First-principles data

Calculations on an In atom (neighbours O at 2.14, 2.16, 2.19, 2.24 and 2.46 Å; H at 1.87 Å; nearest metal Zn at 2.97 Å; 1.87 Å from the defect) at an O vacancy holding one H (charge 0; as H on metal; the missing O was bonded to 3 In and 1 Zn; nearest metals Zn at 1.9 Å, In at 2.0 Å, In at 2.3 Å, In at 2.6 Å and Zn at 3.7 Å) in amorphous phase of In-Ga-Zn-O with 1:1:2 cation stoichiometry with HSE06 on r²SCAN geometries (remark: not checked against measurements; a learned potential made the glass; it may ionize in a larger cell; this method's Ga and In couplings were 30 to 70% too small in two measured radicals; the isotropic part lacks core polarization; this form is never the stable one in HSE06) yield an isotropic part of the ¹¹⁵In hyperfine tensor of 1247 MHz, a principal hyperfine parameter A_ii of ¹¹⁵In (smallest in magnitude) of 1213 MHz, an intermediate-magnitude principal value of the ¹¹⁵In hyperfine tensor of 1214 MHz and a largest-magnitude eigenvalue of the In-115 hyperfine matrix of 1313 MHz.
With hybrid DFT (HSE06), we obtain for interstitial O near the interface of SiO2 on the polar faces of 4H-SiC (interface 1 of SiO2 on Si-face 4H-SiC (0001), 4.6 Å into the 4H-SiC, coordinated by 1 C and 1 Si in charge state 0 and by 3 Si in charge state -2) (remark: one site in one model) a net spin moment, q = 0 of 0.00 μB, a distance from the O atom to its nearest bonded neighbor, C, in the 0 charge state of 1.393 angstrom and an IAO charge of the O atom, charge state 0 of -0.67 e.
With r²SCAN ΔSCF on r²SCAN+rVV10 geometries, we obtain for a surface Hf atom (bonded to 5 O and N, and to Cl of the adsorbate; 1.2 Å below the adsorbate-free surface's top heavy atom) beside intact adsorbed BCl3 on aminated monoclinic HfO2(001) slab with 3.8 NH2 and 3.8 OH per nm², both in bridge sites (adsorption density 0.95 nm⁻²) (remark: its lab check passed, but had no case like this; the surface is metastable, as it has a lower form; less sure for a transition metal in a compound) a ΔBE(Hf 4f7/2) vs. the substrate peak of 0.26 eV, a Hf 4f7/2 BE shift from the substrate line (initial-state part only) of 0.19 eV and a Hf 4f7/2 XPS shift due to final-state effects, measured from the substrate's own peak of 0.07 eV.
With HSE06 ΔSCF on r²SCAN geometries, we obtain for a Ga atom (with a share of the trapped electrons; neighbours O at 1.87, 1.94 and 1.95 Å; nearest metal Zn at 2.33 Å; 5.92 Å from the defect) at interstitial H (charge -1; as a hydroxyl; nearest metals Zn at 2.3 Å, Ga at 2.4 Å, Zn at 2.9 Å, Ga at 2.9 Å and Ga at 3.1 Å) in gallium zinc oxide (amorphous, 2 Ga per 1 Zn) (remark: not checked against measurements; a learned potential made the glass; metals trap two of the electrons; includes a lasting rearrangement of the glass; without the cell's charged background, about 0.2 eV higher per unit of positive charge) an E_B(Ga 2p) − ⟨E_B(Ga 2p, defect-free film)⟩ of -1.06 eV.
Calculations on a Cl atom occupying a C lattice site next to a B atom occupying a C lattice site in 4H-CSi (4H polytype, charge -1, spin 1/2, on the hexagonal site of C and the quasi-cubic site of C, about C1 symmetry, nucleus: B with 4 Si at 1.86 to 1.93 Å, part of the defect, 5.34 Å from the atom with the most spin) with r²SCAN on HSE06 geometries (remark: in a test radical the isotropic part was over 25% off the all-electron value) yield a ¹¹B Fermi contact term A_iso of 0.13 MHz and a ¹¹B anisotropic hyperfine constant b (A∥ = a + 2b) of 0.22 MHz.
Calculations on a S atom occupying an O lattice site next to an Al atom occupying a Si lattice site in α-quartz O2Si [P3_221, trigonal] (charge 0, spin 1/2, about C1 symmetry, nucleus: S with 1 Si at 2.12 Å and 1 Al at 2.33 Å, part of the defect and with the most spin) with r²SCAN on HSE06 geometries yield a C_Q(³³S) of -36.2 MHz and an atomic spin population (Voronoi partitioning) of 0.805 electrons.
Calculations on the ligand transfer F* + AlCl(CH3)2 → CH3* + AlFCl(CH3), which hands CH3 to a top Si atom (originally bonded to 3 N and 1 F) on β-Si3N4(0001) facet functionalized with F at 6.0/nm² and NH at 6.0/nm² (1.50 nm² supercell) with r²SCAN+rVV10 (remark: not checked against measurements) yield an E_ads of the reactant prior to reaction (more negative = stronger binding) of -0.90 eV, a ΔE_rxn (separated reactants → separated products) of -0.22 eV, a reaction energy to the adsorbed products, referenced to the separated reactants, excluding desorption of -0.78 eV and a product desorption energy of 0.56 eV.
With rev-vdW-DF2, we obtain for the elementary step Al(CH3)2(Cp)* -> Al(CH3)2* + (Cp)* on the Al/Ru-terminated RuAl(110) slab (remark: further bonds break past the saddle) an Al-C separation at the saddle point for the dissociating bond of 2.75 angstrom, a TS imaginary mode frequency with a frozen slab (absolute value) of 182 cm⁻¹, a q_Bader(ads) at the TS of -0.20 e and a zero-point energy contribution to the forward activation barrier of -0.03 eV.
With DFT (r2SCAN), we obtain for nickel replacing gallium at the arsenic core of the Lomer edge dislocation in AsGa [F-43m, cubic] (Burgers vector 1/2⟨110⟩, line along ⟨110⟩, glide plane (001), core structure: 5/7 ring, one defect per 16.0 Å of line) (remark: this method missed its lab check in Si; may be much too strong, as the cell's other dislocations add to the shear; includes the potential of a charged line, which depends on the cell; the crystal between the cell's cores is strongly sheared) a defect–dislocation interaction energy, attraction counted as positive, Fermi energy 0.24 eV above the valence band edge of 0.72 eV and a defect–dislocation interaction energy, attraction counted as positive, Fermi energy 0.37 eV above the valence band edge of 0.77 eV.
Calculations on Al(Me-amd)(ads) → Al(ads) + Me-amd(ads) on Co(0001) (Me-amd: N,N'-dimethylacetamidinate) with RPBE//rev-vdW-DF2 (remark: this method puts whole depositions too far uphill) yield a reaction energy relative to isolated adsorbed species, without coadsorbate interactions of 1.79 eV.
Calculations on the bond-cleaving attack of HF, accompanied by HCl, on the Si–N bond of the Si3N4 cluster model Si(NHSiH3)2(NH2)-NHSiH3 in water (associative mechanism, 3 additional explicit waters, preformed etchant complex at 1 mol/L) with r²SCAN-D4/SMD//B3LYP-D4 (remark: this method missed its lab check; ωB97M-V's Si-N barriers are far below those from measured etch rates) yield a Δ‡G at 25 °C (greatest increase from the reactants or any preceding local minimum) of 27.3 kJ mol⁻¹ and a log10 of the per-bond transition state theory rate in s⁻¹ at 25 °C with 1 M preformed etchant complex of 8.0.
With transition-state theory with Eckart tunneling on CCSD(T)//ωB97X-D3(BJ), we obtain for the vapor-phase conversion of CoCl2 and N2O to CoOCl2 and N2 via oxygen transfer (remark: the same calculation in ωB97M-V missed its lab check on rates; a large T1 diagnostic; a far lower saddle may exist; its basis overbinds saddles with such heavy atoms, so the barrier is probably too low) a log₁₀ of the rate coefficient in cm³ molecule⁻¹ s⁻¹ at 100 °C in the high-pressure limit of -29.3, a log₁₀ of the rate coefficient in cm³ molecule⁻¹ s⁻¹ at 200 °C in the high-pressure limit of -25.6, a log₁₀ of the rate coefficient in cm³ molecule⁻¹ s⁻¹ at 300 °C in the high-pressure limit of -23.1 and a log₁₀ of the rate coefficient in cm³ molecule⁻¹ s⁻¹ at 400 °C in the high-pressure limit of -21.3.
Calculations on an isolated 0.65 nm thick (11-20) slab of MoP [P-6m2, hexagonal] (slab of 4 atomic layers, ordered O adlayer (5.6 atoms/nm²) on the top surface) with DFT (r2SCAN) (remark: magnetic here, unlike the bulk, perhaps spuriously) yield a geometry-optimised interlayer separation (layers 1 and 2 from the top) of 1.684 angstrom, a geometry-optimised interlayer separation (layers 2 and 3 from the top) of 1.610 angstrom and a geometry-optimised interlayer separation (layers 3 and 4 from the top) of 1.543 angstrom.
With optB88-vdW//rev-vdW-DF2, we obtain for Al(iPr-amd)Cl adsorbed on Al-terminated Ni2Al3(10-11) (iPr-amd: N,N'-diisopropylacetamidinate) (remark: the same calculation in rev-vdW-DF2 missed its lab check) a formation energy with Al(s), CH4(g), NH3(g), HCl(g) and H2(g) as reference species of 2.03 eV.
With HSE06 (relaxed in HSE06), we obtain for interstitial H in amorphous In2O3 (180-atom sample no. 5, Fermi level at the conduction band minimum, against ½H2) (remark: a learned potential made the glass; the activation energy is too high, to judge by measurements) an E_f + E_m (lowest formation energy, long-range migration barrier), q = +1 of -0.27 eV.
With TASK on r²SCAN geometries, we obtain for In-doped ZnTe (F-43m, 5.6×10²⁰ cm⁻³, 3.12% of Zn sites substituted) (ordered doping with neutral centers, lattice parameters constrained to undoped r2SCAN+rVV10 values, excluding spin-orbit coupling) (remark: not checked against measurements) a folding-corrected conduction band slope dE/dk relative to the undoped band's, at the energy one electron per dopant would fill up to of 0.96, a spectral weight of the unfolded conduction band at the hypothetical E_F for n = N_dopant of 84 %, an In contribution to the conduction band at the energy reached by filling it with one electron per dopant of 1.0 % and a contribution of the replaced host atom to the conduction band before doping, at the Fermi level for one electron per dopant of 1.7 %.
Calculations on an O atom (bonded to 3 In; 3.48 Å from the defect) at interstitial H (charge +1; as a hydroxyl; nearest metals Zn at 2.4 Å, In at 2.7 Å, In at 2.8 Å, In at 3.0 Å and In at 3.5 Å) in indium zinc oxide (amorphous, 5 In per 1 Zn) with LAK on r²SCAN geometries (remark: such values missed their lab check; a learned potential made the glass) yield a ¹⁷O quadrupole coupling C_Q (eQV_zz/h) of 3.11 MHz.
With DFT (r2SCAN), we obtain for an isolated 1.11 nm thick (001) slab of NiSi [Pnma, orthorhombic] (16 atomic layers thick, terminated on each side by Si 0.59 Å above the next Ni plane before relaxation, ordered top-side H adsorption at 5.9×10¹⁴ atoms/cm²) a geometry-optimised interlayer separation (layers 1 and 2 from the top) of 0.694 angstrom, a geometry-optimised interlayer separation (layers 2 and 3 from the top) of 0.637 angstrom and a geometry-optimised interlayer separation (layers 3 and 4 from the top) of 0.423 angstrom.
With ωB97M-V/SMD//B3LYP-D4, we obtain for the second transition state in the aqueous cleavage of the Si-O bond of SiF3-OPO(OH)2 (a cluster model of phosphosilicate glass) by H3PO4 (3 further explicit waters, etchant at 1 mol/L, associative path; at this point: Si-O breaks and 2 H transfers) a Si–O(leaving group) Wiberg bond index of 0.22, an IAO atomic charge at the Si centre of 2.08 e and an IAO charge q(O) of the leaving atom of -0.98 e.
Calculations on the reaction hfac* → CF2C(O)CHC(CF3)O* + F* on Al/Cu-terminated η2-CuAl(001) (axes b < c < a) (hfac: hexafluoroacetylacetonate) with r²SCAN+rVV10//rev-vdW-DF2 (remark: not checked against measurements) yield a reaction energy relative to isolated adsorbed species, without coadsorbate interactions of -1.89 eV.
With rev-vdW-DF2, we obtain for the Mo(111) slab with a single Ti-for-Mo substitution at 2.5 Å depth (remark: this method missed its lab check on pure metals) a formation energy of substitutional Ti on the Mo site (referenced to the elemental solids) of -0.65 eV and a segregation energy ΔE_seg referenced to a like site 5.2 Å beneath the surface (negative values favour this site) of -0.06 eV.
Calculations on an O atom (neighbours Ga at 1.93 Å (which has 5 O), In at 2.07 Å (6 O), In at 2.19 Å (6 O)) in amorphous In-Ga-Zn oxide (In:Ga:Zn = 3:1:1) (defect-free, quenched sample 7) with HSE06 ΔSCF on r²SCAN geometries (remark: not checked against measurements; a learned potential made the glass) yield an E_B(O 1s) − ⟨E_B(O 1s, defect-free film)⟩ of -0.72 eV.
Calculations on the short-circuited Zr/wz-Al0.75Y0.25N/Zr heterostructure with all layers (0001)-oriented (thickness: 8 cation planes, alloy ordering: zigzag chains of the minority cation, electrodes: hcp Zr strained to the film, domain state: single) with RPBE on r²SCAN+rVV10 geometries (remark: the same calculation in HSE06 missed its lab check; an interface reacted; a band edge is near the Fermi level in r2SCAN+rVV10, so carriers may spill into the film) yield an electron barrier height for polarization directed away from the interface of 0.07 eV, an electron SBH at the interface on the head side of the polarization vector of 1.20 eV, a p-type Schottky barrier with polarisation pointing away from the interface of 2.77 eV and a hole barrier Φ_h at the interface with positive bound polarization charge of 1.65 eV.
Calculations on the reaction Cu(hfac)(vtms)* → Cu(vtms)* + hfac* on Al-terminated θ-CuAl2(001) precovered with 1.6 CH3CH(CH2)CH3 per nm² (1.83 nm² cell, hfac: hexafluoroacetylacetonate, vtms: vinyltrimethylsilane, SiC5H12) with RPBE//rev-vdW-DF2 (remark: the layer has a lower arrangement that the search missed) yield an E_TS − E_IS, with the adsorbed reactant as initial state of 0.34 eV and an E_TS − E(gas-phase reactant) of -0.69 eV.